Ta₂Cr₃Fe (No. 166); DFT (PBEsol); volume: 13 Å³ per atom